DFT results

r2SCAN+rVV10 gives O-adsorbed Rh(111) (θ = 12.1 O/nm², initially adsorbate-free surface) (0.75 nm^2 surface supercell) (remark: a rebuilt layer, which a real surface needn't reach; from a provisional projection; r2SCAN+rVV10's magnetism here may be an artefact) a mean ICOHP of the intact Rh–Rh back bonds before modification, for surface Rh bonded to 2 O of the added atoms of -1.27 eV and a final-state average ICOHP of the unbroken back bonds to Rh of surface Rh atoms having 2 added O neighbors of -1.06 eV.